Relaxed structures from a DFT study of the reaction O-H* + SiH3(NiPr2) → O-SiH3* + HNiPr2 (first ligand exchange) on hydroxylated monoclinic ZrO2(001), with 7.5 bridging OH per nm²

They can include metastable forms, forms that only their symmetry keeps from distorting, and reference structures, such as a clean host or a free molecule. Many lattices were held, and may come from another functional. Learned potentials proposed many of the starting structures, and made any amorphous part.

A slab (6 C, 33 H, 1 N, 72 O, 1 Si and 32 Zr atoms), relaxed in r2SCAN+rVV10 with the first 36 atoms held:
145
Lattice="10.2553 0 0 0 10.4642 0 0 0 30" pbc="T T F"
H 3.344 1.965 6.001
H 8.471 1.965 6.001
H 3.344 7.197 6
H 8.47 7.197 6.002
O 3.894 1.322 6.456
O 9.021 1.323 6.457
O 3.893 6.554 6.456
O 9.021 6.554 6.457
H 0.603 0.282 6.557
H 5.73 0.278 6.562
H 0.602 5.511 6.561
H 5.73 5.51 6.561
O 4.349 3.903 6.783
O 9.478 3.904 6.783
O 4.349 9.136 6.783
O 9.477 9.136 6.783
O 1.222 0.825 7.076
O 6.349 0.824 7.077
O 1.222 6.057 7.077
O 6.349 6.056 7.077
Zr 3.026 5.014 7.702
Zr 8.153 5.014 7.702
Zr 3.026 10.246 7.702
Zr 8.154 10.246 7.702
Zr 5.121 2.435 7.93
Zr 10.249 2.435 7.93
Zr 5.122 7.667 7.93
Zr 10.249 7.667 7.93
O 1.74 3.493 8.247
O 6.868 3.492 8.246
O 1.74 8.725 8.247
O 6.868 8.724 8.246
O 3.649 1.244 9.036
O 8.777 1.244 9.037
O 3.649 6.476 9.036
O 8.777 6.476 9.037
O 4.075 3.925 9.333
O 9.198 3.925 9.338
O 4.075 9.157 9.333
O 9.197 9.158 9.338
O 5.989 1.641 9.846
O 5.989 6.874 9.845
O 0.851 1.653 9.863
O 0.853 6.887 9.857
Zr 2.503 2.797 10.235
Zr 7.627 2.8 10.243
Zr 2.505 8.03 10.238
Zr 7.628 8.032 10.242
Zr 4.768 0.217 10.674
Zr 9.886 0.216 10.68
Zr 9.895 5.45 10.674
Zr 4.768 5.45 10.674
O 1.335 4.305 10.965
O 6.455 4.29 10.991
O 1.332 9.537 10.969
O 6.45 9.516 10.998
O 3.19 1.329 11.632
O 8.313 1.336 11.641
O 3.193 6.563 11.63
O 8.315 6.565 11.64
O 3.669 3.866 11.909
O 8.795 3.873 11.92
O 3.67 9.103 11.907
O 8.792 9.098 11.922
O 0.372 0.873 12.601
O 5.537 0.921 12.568
O 0.382 6.106 12.587
O 5.542 6.16 12.564
Zr 2.094 4.977 12.867
Zr 7.253 5.019 12.876
Zr 2.092 10.208 12.867
Zr 7.24 10.224 12.889
Zr 4.337 2.405 13.295
Zr 9.475 2.423 13.317
Zr 9.471 7.635 13.328
Zr 4.353 7.651 13.302
O 0.932 3.468 13.612
O 0.927 8.695 13.614
O 6.01 3.565 13.664
O 6.02 8.782 13.69
O 2.771 1.279 14.22
O 2.771 6.509 14.219
O 7.884 1.293 14.262
O 7.897 6.533 14.261
O 3.231 3.967 14.491
O 8.359 4.032 14.51
O 3.23 9.204 14.478
O 8.376 9.204 14.506
O 5.088 1.761 15.315
O 10.168 1.826 15.329
O 5.059 7 15.313
O 10.179 7.022 15.362
Zr 6.806 2.88 15.536
Zr 1.735 2.765 15.6
Zr 1.731 7.986 15.562
Zr 6.85 7.983 15.594
Zr 3.804 0.204 15.847
Zr 3.808 5.437 15.848
Zr 8.987 0.216 15.865
Zr 8.948 5.446 15.996
O 0.615 4.493 16.219
O 0.619 9.738 16.169
O 5.653 4.472 16.418
O 5.608 9.636 16.443
H 1.196 5.09 16.732
O 2.492 1.311 16.788
O 7.562 1.421 16.838
H 6.289 5.146 16.778
O 2.471 6.532 16.793
O 7.442 6.465 16.795
H 1.155 10.295 16.769
H 6.239 10.223 16.893
O 8.176 3.721 17.045
O 8.096 9.106 16.996
O 2.98 3.873 17.072
O 2.938 9.095 17.058
H 3.506 3.219 17.541
H 3.504 8.447 17.488
H 9.508 0.872 17.746
Si 8.698 2.316 17.882
H 8.086 8.951 17.944
H 10.064 2.85 18.158
H 10.132 8.738 18.218
H 0.869 6.578 18.263
H 0.961 4.276 18.736
N 0.106 6.162 18.798
H 7.879 7.239 18.885
H 8.027 2.134 19.193
C 0.13 8.57 19.267
H 1.22 8.632 19.35
H 2.757 5.81 19.399
C 0.745 5.019 19.508
C 9.874 7.217 19.731
C 8.357 7.18 19.866
H 9.954 9.387 19.854
H 9.084 4.168 20.06
C 2.075 5.405 20.152
H 8.022 6.24 20.31
C 10.055 4.38 20.511
H 8.009 7.996 20.508
H 2.548 4.525 20.599
H 0.045 7.034 20.726
H 0.221 3.434 20.861
H 1.948 6.149 20.945
H 9.899 5.016 21.387

A slab (6 C, 33 H, 1 N, 72 O, 1 Si and 32 Zr atoms), relaxed in r2SCAN+rVV10 with the first 36 atoms held:
145
Lattice="10.2553 0 0 0 10.4642 0 0 0 30" pbc="T T F"
H 3.344 1.965 6.001
H 8.471 1.965 6.001
H 3.344 7.197 6
H 8.47 7.197 6.002
O 3.894 1.322 6.456
O 9.021 1.323 6.457
O 3.893 6.554 6.456
O 9.021 6.554 6.457
H 0.603 0.282 6.557
H 5.73 0.278 6.562
H 0.602 5.511 6.561
H 5.73 5.51 6.561
O 4.349 3.903 6.783
O 9.478 3.904 6.783
O 4.349 9.136 6.783
O 9.477 9.136 6.783
O 1.222 0.825 7.076
O 6.349 0.824 7.077
O 1.222 6.057 7.077
O 6.349 6.056 7.077
Zr 3.026 5.014 7.702
Zr 8.153 5.014 7.702
Zr 3.026 10.246 7.702
Zr 8.154 10.246 7.702
Zr 5.121 2.435 7.93
Zr 10.249 2.435 7.93
Zr 5.122 7.667 7.93
Zr 10.249 7.667 7.93
O 1.74 3.493 8.247
O 6.868 3.492 8.246
O 1.74 8.725 8.247
O 6.868 8.724 8.246
O 3.649 1.244 9.036
O 8.777 1.244 9.037
O 3.649 6.476 9.036
O 8.777 6.476 9.037
O 4.069 3.924 9.336
O 9.2 3.922 9.335
O 4.071 9.156 9.34
O 9.197 9.156 9.341
O 0.864 1.632 9.837
O 5.991 1.639 9.846
O 0.869 6.863 9.835
O 5.989 6.874 9.838
Zr 2.499 2.796 10.237
Zr 7.631 2.799 10.243
Zr 2.501 8.029 10.243
Zr 7.626 8.033 10.244
Zr 4.771 0.22 10.679
Zr 9.891 0.222 10.677
Zr 4.761 5.456 10.671
Zr 9.894 5.453 10.671
O 1.305 4.264 11.007
O 6.447 4.288 10.982
O 1.315 9.51 10.996
O 6.45 9.515 11.005
O 3.195 1.336 11.629
O 8.319 1.333 11.643
O 3.191 6.568 11.632
O 8.32 6.565 11.628
O 3.654 3.878 11.918
O 8.791 3.873 11.915
O 3.669 9.111 11.927
O 8.795 9.109 11.936
O 0.414 6.169 12.548
O 5.545 6.174 12.545
O 0.419 0.94 12.554
O 5.538 0.926 12.572
Zr 2.09 4.991 12.881
Zr 7.239 5.015 12.855
Zr 2.097 10.214 12.882
Zr 7.238 10.226 12.898
Zr 4.322 2.409 13.298
Zr 9.48 2.409 13.323
Zr 9.489 7.649 13.326
Zr 4.366 7.655 13.316
O 0.839 3.602 13.737
O 5.981 3.581 13.66
O 0.895 8.774 13.69
O 6.035 8.781 13.696
O 2.76 1.28 14.22
O 2.781 6.52 14.229
O 7.919 6.526 14.23
O 7.884 1.297 14.266
O 3.202 3.965 14.502
O 8.329 3.996 14.478
O 3.231 9.196 14.517
O 8.382 9.214 14.542
O 10.209 1.734 15.285
O 5.066 1.775 15.308
O 10.241 6.94 15.318
O 5.125 6.968 15.291
Zr 6.793 2.853 15.525
Zr 1.709 2.817 15.647
Zr 1.738 8 15.613
Zr 6.884 7.985 15.607
Zr 3.793 0.23 15.86
Zr 8.958 0.232 15.923
Zr 8.975 5.383 15.887
Zr 3.821 5.456 15.853
O 5.661 4.464 16.424
O 0.516 9.63 16.365
O 5.618 9.623 16.402
O 0.514 4.374 16.49
O 2.494 1.362 16.792
O 7.519 1.406 16.845
H 6.305 5.08 16.838
O 7.616 6.485 16.791
O 2.609 6.635 16.821
O 8.128 3.71 17.024
H 1.071 10.141 16.981
H 6.199 10.1 17.018
O 3.022 3.912 17.094
O 8.035 9.133 17.112
O 2.926 9.179 17.116
H 3.611 3.246 17.463
H 0.709 4.592 17.461
H 3.495 8.504 17.501
H 8.533 8.546 17.691
H 9.547 1.109 17.768
Si 8.578 2.382 17.99
H 10.168 7.426 17.989
H 1.776 5.825 18.541
H 9.77 3.067 18.588
H 1.264 8.036 18.949
H 8.568 5.708 19.004
C 0.262 7.605 19.015
N 1.079 5.308 19.082
H 7.734 2.104 19.183
H 2.179 3.574 19.282
H 9.857 8.346 19.476
H 3.724 5.442 19.713
C 0.244 6.299 19.794
C 1.849 4.375 19.949
C 9.063 5.818 19.974
H 9.008 4.858 20.485
C 3.088 5.062 20.519
H 8.494 6.549 20.557
H 0.165 3.197 20.652
H 0.672 6.502 20.789
C 1.025 3.733 21.055
H 3.681 4.368 21.121
H 2.815 5.906 21.163
H 1.653 3.014 21.587
H 0.676 4.465 21.789

A slab (6 C, 33 H, 1 N, 72 O, 1 Si and 32 Zr atoms), relaxed in r2SCAN+rVV10 with the first 36 atoms held:
145
Lattice="10.2553 0 0 0 10.4642 0 0 0 30" pbc="T T F"
H 3.344 1.965 6.001
H 8.471 1.965 6.001
H 3.344 7.197 6
H 8.47 7.197 6.002
O 3.894 1.322 6.456
O 9.021 1.323 6.457
O 3.893 6.554 6.456
O 9.021 6.554 6.457
H 0.603 0.282 6.557
H 5.73 0.278 6.562
H 0.602 5.511 6.561
H 5.73 5.51 6.561
O 4.349 3.903 6.783
O 9.478 3.904 6.783
O 4.349 9.136 6.783
O 9.477 9.136 6.783
O 1.222 0.825 7.076
O 6.349 0.824 7.077
O 1.222 6.057 7.077
O 6.349 6.056 7.077
Zr 3.026 5.014 7.702
Zr 8.153 5.014 7.702
Zr 3.026 10.246 7.702
Zr 8.154 10.246 7.702
Zr 5.121 2.435 7.93
Zr 10.249 2.435 7.93
Zr 5.122 7.667 7.93
Zr 10.249 7.667 7.93
O 1.74 3.493 8.247
O 6.868 3.492 8.246
O 1.74 8.725 8.247
O 6.868 8.724 8.246
O 3.649 1.244 9.036
O 8.777 1.244 9.037
O 3.649 6.476 9.036
O 8.777 6.476 9.037
O 4.072 3.924 9.334
O 9.199 3.924 9.331
O 4.076 9.158 9.336
O 9.197 9.159 9.34
O 5.991 1.637 9.846
O 0.858 6.882 9.848
O 5.988 6.872 9.843
O 0.853 1.649 9.857
Zr 2.503 2.796 10.238
Zr 7.632 2.796 10.24
Zr 2.503 8.033 10.24
Zr 7.625 8.034 10.242
Zr 4.772 0.218 10.68
Zr 9.889 0.218 10.683
Zr 4.757 5.453 10.671
Zr 9.895 5.451 10.668
O 1.33 4.294 10.975
O 6.441 4.277 10.99
O 1.327 9.531 10.978
O 6.452 9.517 11.007
O 3.195 1.332 11.635
O 3.19 6.566 11.627
O 8.317 6.565 11.624
O 8.311 1.335 11.656
O 3.665 3.87 11.917
O 8.795 3.867 11.899
O 3.672 9.106 11.916
O 8.793 9.109 11.924
O 0.388 0.896 12.589
O 5.54 0.924 12.579
O 0.391 6.129 12.57
O 5.536 6.158 12.555
Zr 7.236 5.006 12.846
Zr 2.095 4.986 12.871
Zr 2.101 10.216 12.875
Zr 7.243 10.227 12.904
Zr 4.332 2.407 13.31
Zr 9.475 2.42 13.322
Zr 4.361 7.654 13.311
Zr 9.487 7.657 13.312
O 0.923 8.73 13.635
O 0.894 3.52 13.653
O 5.991 3.571 13.696
O 6.04 8.769 13.683
O 2.758 1.285 14.229
O 2.781 6.516 14.217
O 7.9 6.534 14.217
O 7.882 1.304 14.309
O 8.338 4.002 14.444
O 3.214 3.97 14.501
O 3.233 9.205 14.493
O 8.391 9.221 14.521
O 5.064 1.76 15.318
O 10.188 1.806 15.337
O 5.081 6.986 15.316
O 10.203 7.005 15.315
Zr 1.725 2.785 15.62
Zr 6.806 2.838 15.552
Zr 1.737 7.987 15.587
Zr 6.87 7.986 15.603
Zr 8.94 5.438 15.835
Zr 3.789 0.207 15.866
Zr 9.006 0.224 15.916
Zr 3.811 5.441 15.855
O 0.568 4.487 16.337
O 0.607 9.701 16.255
O 5.639 4.445 16.429
O 5.602 9.617 16.408
H 6.226 10.292 16.747
O 2.473 1.327 16.802
H 1.176 5.114 16.784
H 6.293 5.095 16.786
O 2.463 6.524 16.788
O 7.529 6.454 16.771
O 7.368 1.232 16.881
O 8.153 3.78 16.909
H 1.149 10.235 16.867
O 8.143 9.04 16.984
O 2.984 3.88 17.089
O 2.944 9.101 17.078
H 3.544 3.218 17.509
H 3.496 8.468 17.546
H 9.302 0.715 17.866
H 8.298 3.47 17.862
H 8.058 8.988 17.944
H 0.138 2.419 18.237
Si 7.781 1.222 18.548
H 6.383 1.636 18.959
H 9.968 4.863 18.966
H 1.359 4.227 19.086
H 7.81 10.35 19.241
N 8.619 2.597 19.276
C 10.104 2.702 19.255
H 7.311 5.006 19.353
H 6.073 3.75 19.516
C 0.344 4.131 19.48
H 0.221 0.704 20.015
C 6.899 4.25 20.029
H 1.618 1.789 20.098
C 0.531 1.734 20.213
C 7.97 3.25 20.457
H 0.376 4.4 20.54
H 8.761 3.823 20.945
H 6.492 4.763 20.906
H 6.568 1.723 21.138
H 0.288 1.976 21.253
C 7.441 2.267 21.503
H 8.208 1.54 21.783
H 7.144 2.811 22.405

A slab (6 C, 33 H, 1 N, 72 O, 1 Si and 32 Zr atoms), relaxed in r2SCAN+rVV10 with the first 36 atoms held:
145
Lattice="10.2553 0 0 0 10.4642 0 0 0 30" pbc="T T F"
H 3.344 1.965 6.001
H 8.471 1.965 6.001
H 3.344 7.197 6
H 8.47 7.197 6.002
O 3.894 1.322 6.456
O 9.021 1.323 6.457
O 3.893 6.554 6.456
O 9.021 6.554 6.457
H 0.603 0.282 6.557
H 5.73 0.278 6.562
H 0.602 5.511 6.561
H 5.73 5.51 6.561
O 4.349 3.903 6.783
O 9.478 3.904 6.783
O 4.349 9.136 6.783
O 9.477 9.136 6.783
O 1.222 0.825 7.076
O 6.349 0.824 7.077
O 1.222 6.057 7.077
O 6.349 6.056 7.077
Zr 3.026 5.014 7.702
Zr 8.153 5.014 7.702
Zr 3.026 10.246 7.702
Zr 8.154 10.246 7.702
Zr 5.121 2.435 7.93
Zr 10.249 2.435 7.93
Zr 5.122 7.667 7.93
Zr 10.249 7.667 7.93
O 1.74 3.493 8.247
O 6.868 3.492 8.246
O 1.74 8.725 8.247
O 6.868 8.724 8.246
O 3.649 1.244 9.036
O 8.777 1.244 9.037
O 3.649 6.476 9.036
O 8.777 6.476 9.037
O 4.072 3.925 9.337
O 9.2 3.925 9.335
O 4.073 9.157 9.338
O 9.197 9.156 9.34
O 0.861 1.642 9.847
O 5.99 1.64 9.846
O 0.861 6.875 9.846
O 5.989 6.873 9.845
Zr 2.502 2.798 10.241
Zr 7.631 2.798 10.24
Zr 2.503 8.029 10.241
Zr 7.628 8.03 10.243
Zr 4.768 0.22 10.677
Zr 9.894 0.22 10.676
Zr 4.763 5.453 10.676
Zr 9.893 5.453 10.674
O 1.324 4.29 10.989
O 6.446 4.283 10.993
O 1.323 9.515 10.992
O 6.449 9.514 11.002
O 3.196 1.334 11.63
O 8.321 1.333 11.631
O 3.192 6.567 11.631
O 8.321 6.568 11.63
O 3.667 3.876 11.921
O 8.796 3.874 11.91
O 3.671 9.106 11.923
O 8.795 9.108 11.93
O 0.406 0.914 12.567
O 5.537 0.92 12.574
O 0.402 6.149 12.577
O 5.534 6.156 12.57
Zr 2.103 4.992 12.878
Zr 7.233 4.995 12.871
Zr 2.104 10.222 12.877
Zr 7.236 10.227 12.888
Zr 4.355 2.421 13.314
Zr 9.488 2.421 13.307
Zr 4.362 7.656 13.318
Zr 9.484 7.658 13.318
O 0.903 3.531 13.668
O 6.015 3.552 13.686
O 0.898 8.771 13.683
O 6.027 8.778 13.697
O 2.772 1.291 14.226
O 7.911 1.305 14.231
O 2.783 6.524 14.229
O 7.904 6.533 14.228
O 3.225 3.978 14.507
O 8.355 3.99 14.476
O 3.227 9.21 14.504
O 8.36 9.229 14.527
O 5.066 1.775 15.328
O 10.21 1.768 15.324
O 5.085 7 15.348
O 10.204 7.01 15.34
Zr 1.732 2.771 15.61
Zr 6.858 2.774 15.601
Zr 1.732 8.007 15.609
Zr 6.862 8.017 15.628
Zr 8.952 5.435 15.843
Zr 3.818 0.212 15.861
Zr 8.939 0.236 15.895
Zr 3.818 5.441 15.864
O 0.572 4.473 16.348
O 5.647 4.436 16.434
O 0.531 9.647 16.407
O 5.65 9.667 16.427
O 7.47 1.24 16.767
O 2.479 1.307 16.796
H 1.191 5.115 16.761
H 6.296 5.076 16.799
O 2.456 6.523 16.797
O 7.592 6.522 16.791
H 6.282 10.326 16.803
H 1.139 10.228 16.903
O 8.162 3.816 16.977
O 2.979 3.875 17.099
O 2.974 9.105 17.084
O 8.123 9.106 17.11
H 3.554 3.21 17.49
H 8.712 8.44 17.478
H 3.537 8.456 17.518
H 8.371 3.487 17.883
H 9.92 1.233 18.001
H 9.013 5.507 18.64
H 0.533 3.572 18.755
H 0.472 5.906 18.945
H 6.499 4.087 19.07
Si 9.288 1.355 19.348
C 9.845 5.392 19.341
H 8.034 0.588 19.425
H 6.346 2.38 19.505
N 8.982 3.049 19.616
C 10.189 3.923 19.605
C 6.547 3.381 19.902
H 0.023 0.764 20.29
H 9.559 5.913 20.26
C 7.912 3.427 20.581
H 5.756 3.63 20.614
H 1.691 4.432 20.746
C 0.791 3.823 20.865
H 8.11 4.465 20.863
H 1.1 2.795 21.067
H 7.63 1.552 21.653
H 0.248 4.201 21.737
C 7.919 2.588 21.86
H 8.903 2.581 22.332
H 7.197 2.988 22.578

A slab (6 C, 33 H, 1 N, 72 O, 1 Si and 32 Zr atoms), relaxed in r2SCAN+rVV10 with the first 36 atoms held:
145
Lattice="10.2553 0 0 0 10.4642 0 0 0 30" pbc="T T F"
H 3.344 1.965 6.001
H 8.471 1.965 6.001
H 3.344 7.197 6
H 8.47 7.197 6.002
O 3.894 1.322 6.456
O 9.021 1.323 6.457
O 3.893 6.554 6.456
O 9.021 6.554 6.457
H 0.603 0.282 6.557
H 5.73 0.278 6.562
H 0.602 5.511 6.561
H 5.73 5.51 6.561
O 4.349 3.903 6.783
O 9.478 3.904 6.783
O 4.349 9.136 6.783
O 9.477 9.136 6.783
O 1.222 0.825 7.076
O 6.349 0.824 7.077
O 1.222 6.057 7.077
O 6.349 6.056 7.077
Zr 3.026 5.014 7.702
Zr 8.153 5.014 7.702
Zr 3.026 10.246 7.702
Zr 8.154 10.246 7.702
Zr 5.121 2.435 7.93
Zr 10.249 2.435 7.93
Zr 5.122 7.667 7.93
Zr 10.249 7.667 7.93
O 1.74 3.493 8.247
O 6.868 3.492 8.246
O 1.74 8.725 8.247
O 6.868 8.724 8.246
O 3.649 1.244 9.036
O 8.777 1.244 9.037
O 3.649 6.476 9.036
O 8.777 6.476 9.037
O 4.072 3.924 9.334
O 9.199 3.924 9.331
O 4.075 9.158 9.336
O 9.196 9.159 9.34
O 5.991 1.637 9.846
O 0.858 6.882 9.848
O 5.988 6.872 9.842
O 0.853 1.649 9.857
Zr 2.502 2.796 10.238
Zr 7.632 2.796 10.239
Zr 2.502 8.034 10.24
Zr 7.624 8.034 10.241
Zr 4.772 0.218 10.68
Zr 9.888 0.219 10.683
Zr 4.756 5.454 10.671
Zr 9.895 5.451 10.668
O 1.329 4.295 10.975
O 6.44 4.278 10.988
O 1.326 9.531 10.979
O 6.451 9.518 11.006
O 3.193 1.332 11.635
O 3.188 6.567 11.628
O 8.315 6.565 11.624
O 8.31 1.335 11.656
O 3.662 3.871 11.917
O 8.794 3.867 11.898
O 3.671 9.106 11.916
O 8.792 9.109 11.925
O 0.387 0.897 12.589
O 5.539 0.924 12.579
O 0.389 6.13 12.57
O 5.534 6.158 12.554
Zr 7.235 5.007 12.844
Zr 2.092 4.986 12.871
Zr 2.099 10.216 12.875
Zr 7.241 10.227 12.904
Zr 4.328 2.406 13.309
Zr 9.473 2.419 13.322
Zr 4.358 7.653 13.311
Zr 9.485 7.657 13.313
O 0.92 8.732 13.637
O 0.891 3.52 13.652
O 5.988 3.572 13.692
O 6.038 8.767 13.681
O 2.753 1.285 14.229
O 2.777 6.516 14.218
O 7.897 6.534 14.217
O 7.88 1.304 14.308
O 8.336 4.002 14.441
O 3.211 3.97 14.502
O 3.23 9.205 14.493
O 8.388 9.222 14.523
O 5.06 1.761 15.315
O 10.185 1.806 15.338
O 5.078 6.986 15.317
O 10.199 7.005 15.315
Zr 6.801 2.84 15.545
Zr 1.722 2.786 15.62
Zr 1.733 7.988 15.587
Zr 6.866 7.986 15.602
Zr 8.935 5.437 15.834
Zr 3.785 0.209 15.866
Zr 9.001 0.227 15.919
Zr 3.806 5.442 15.855
O 0.564 4.487 16.336
O 0.601 9.701 16.26
O 5.633 4.444 16.427
O 5.599 9.617 16.403
H 6.222 10.295 16.738
O 2.471 1.33 16.803
H 1.17 5.112 16.787
H 6.287 5.092 16.786
O 2.46 6.527 16.789
O 7.527 6.455 16.772
O 7.356 1.231 16.876
O 8.144 3.78 16.903
H 1.144 10.231 16.874
O 8.139 9.042 16.986
O 2.977 3.883 17.093
O 2.941 9.103 17.08
H 3.536 3.221 17.512
H 3.495 8.47 17.545
H 9.287 0.727 17.871
H 8.262 3.474 17.866
H 8.06 8.979 17.945
H 0.085 2.457 18.246
Si 7.749 1.222 18.545
H 6.341 1.609 18.945
H 9.881 4.9 18.954
H 1.278 4.282 19.095
H 7.801 10.356 19.248
N 8.556 2.618 19.27
C 10.039 2.743 19.26
H 7.206 5.004 19.336
H 5.989 3.727 19.496
C 0.261 4.179 19.48
H 0.171 0.755 20.037
C 6.803 4.243 20.012
H 1.556 1.855 20.122
C 0.469 1.789 20.23
C 7.89 3.262 20.447
H 0.279 4.456 20.537
H 8.669 3.85 20.937
H 6.384 4.75 20.886
H 6.508 1.714 21.126
H 0.217 2.037 21.266
C 7.373 2.272 21.492
H 8.149 1.557 21.774
H 7.065 2.812 22.392

A slab (6 C, 33 H, 1 N, 72 O, 1 Si and 32 Zr atoms), relaxed in r2SCAN+rVV10 with the first 36 atoms held:
145
Lattice="10.2553 0 0 0 10.4642 0 0 0 30" pbc="T T F"
H 3.344 1.965 6.001
H 8.471 1.965 6.001
H 3.344 7.197 6
H 8.47 7.197 6.002
O 3.894 1.322 6.456
O 9.021 1.323 6.457
O 3.893 6.554 6.456
O 9.021 6.554 6.457
H 0.603 0.282 6.557
H 5.73 0.278 6.562
H 0.602 5.511 6.561
H 5.73 5.51 6.561
O 4.349 3.903 6.783
O 9.478 3.904 6.783
O 4.349 9.136 6.783
O 9.477 9.136 6.783
O 1.222 0.825 7.076
O 6.349 0.824 7.077
O 1.222 6.057 7.077
O 6.349 6.056 7.077
Zr 3.026 5.014 7.702
Zr 8.153 5.014 7.702
Zr 3.026 10.246 7.702
Zr 8.154 10.246 7.702
Zr 5.121 2.435 7.93
Zr 10.249 2.435 7.93
Zr 5.122 7.667 7.93
Zr 10.249 7.667 7.93
O 1.74 3.493 8.247
O 6.868 3.492 8.246
O 1.74 8.725 8.247
O 6.868 8.724 8.246
O 3.649 1.244 9.036
O 8.777 1.244 9.037
O 3.649 6.476 9.036
O 8.777 6.476 9.037
O 4.072 3.924 9.334
O 9.199 3.924 9.331
O 4.075 9.158 9.336
O 9.197 9.159 9.34
O 5.991 1.638 9.846
O 0.859 6.881 9.847
O 5.988 6.872 9.843
O 0.854 1.649 9.856
Zr 2.502 2.796 10.238
Zr 7.632 2.796 10.24
Zr 2.503 8.034 10.24
Zr 7.624 8.034 10.241
Zr 4.771 0.218 10.68
Zr 9.889 0.219 10.683
Zr 4.757 5.454 10.671
Zr 9.895 5.451 10.668
O 1.328 4.293 10.976
O 6.44 4.277 10.99
O 1.327 9.531 10.979
O 6.451 9.518 11.005
O 3.194 1.332 11.635
O 3.189 6.567 11.628
O 8.316 6.565 11.624
O 8.311 1.335 11.655
O 3.664 3.871 11.917
O 8.794 3.868 11.9
O 3.671 9.107 11.916
O 8.793 9.109 11.924
O 0.389 0.899 12.588
O 5.539 0.925 12.579
O 0.391 6.131 12.569
O 5.535 6.158 12.555
Zr 7.235 5.007 12.847
Zr 2.094 4.986 12.871
Zr 2.1 10.216 12.875
Zr 7.241 10.227 12.902
Zr 4.331 2.408 13.31
Zr 9.474 2.42 13.322
Zr 4.359 7.654 13.311
Zr 9.486 7.657 13.312
O 0.921 8.733 13.638
O 0.891 3.523 13.655
O 5.991 3.57 13.697
O 6.039 8.768 13.681
O 2.757 1.286 14.23
O 2.778 6.516 14.217
O 7.9 6.534 14.216
O 7.881 1.304 14.306
O 8.337 4.002 14.447
O 3.212 3.97 14.5
O 3.231 9.206 14.493
O 8.389 9.222 14.519
O 5.063 1.761 15.319
O 10.187 1.804 15.336
O 5.08 6.987 15.315
O 10.201 7.005 15.315
Zr 1.725 2.786 15.621
Zr 6.805 2.838 15.554
Zr 1.736 7.988 15.588
Zr 6.867 7.986 15.601
Zr 8.939 5.438 15.836
Zr 3.788 0.208 15.866
Zr 9.004 0.223 15.911
Zr 3.81 5.441 15.854
O 0.568 4.487 16.341
O 0.603 9.7 16.261
O 5.64 4.449 16.428
O 5.602 9.617 16.404
H 6.226 10.294 16.742
O 2.472 1.328 16.803
H 1.176 5.107 16.796
H 6.295 5.106 16.771
O 2.465 6.527 16.788
O 7.524 6.451 16.768
O 7.367 1.226 16.876
O 8.152 3.779 16.912
H 1.146 10.232 16.874
O 8.145 9.037 16.981
O 2.986 3.88 17.088
O 2.944 9.103 17.08
H 3.548 3.223 17.511
H 3.495 8.47 17.549
H 9.299 0.724 17.862
H 8.293 3.469 17.866
H 8.067 8.977 17.941
H 0.087 2.484 18.171
Si 7.796 1.213 18.544
H 6.391 1.611 18.962
H 10.142 4.854 18.958
C 10.106 2.689 19.224
H 1.46 4.102 19.218
H 7.839 10.34 19.242
N 8.62 2.603 19.282
H 7.443 5.057 19.283
C 0.409 4.076 19.52
H 1.634 1.594 19.729
H 0.159 0.633 19.87
C 0.585 1.625 20.041
H 6.872 2.835 20.322
C 7.725 4.759 20.297
C 7.885 3.239 20.412
H 0.355 4.328 20.581
H 8.624 5.307 20.58
H 6.924 5.078 20.971
H 0.553 1.834 21.112
C 8.384 2.831 21.796
H 8.458 1.744 21.883
H 9.359 3.263 22.032
H 7.678 3.185 22.553
